optB88-vdW predicts that ZnHfO$_3$ in R3c, No. 161 (+4.5% shear deformation between [11$\bar{2}$0] and [0001]) has an electron effective mass of 0.40 electron masses. PBEsol+D3 predicts that an ultrathin sheet of CdI$_2$ (+3% in-plane biaxial strain) has an electron affinity of 3.67 eV.